r²SCAN run on Ti4CoIn3 (P4/mmm) finished: density = 7.01 g/cm³
r²SCAN run on Ga2Pd2Y (#139) finished: density = 7.88 g/cm³
r2SCAN+rVV10 run on BaBiSe3 (C2/m) (remark: elastically unstable) finished: density = 5.76 g/cm³
r²SCAN run on GaIn4Mg4 (#139) (remark: elastically unstable) finished: density = 5.16 g/cm³
r²SCAN run on Cu2YSb2 (#63) finished: density = 7.42 g/cm³
r²SCAN run on Ag2Sr5F12 (#12) finished: density = 4.58 g/cm³
r²SCAN run on ZrPdF6 (#225) finished: density = 3.56 g/cm³
r²SCAN run on Fe2Si3 (#116) finished: density = 5.55 g/cm³
r²SCAN run on Pd4Ti3 (#139) finished: density = 8.70 g/cm³
r²SCAN run on YbBCO (Cu3YbBa2O7) finished: density = 7.32 g/cm³
r²SCAN run on L12 PtFe3 (#221) finished: density = 11.5 g/cm³
r²SCAN run on Pt3RhBa2Ge4 (#115) (remark: elastically unstable) finished: density = 10 g/cm³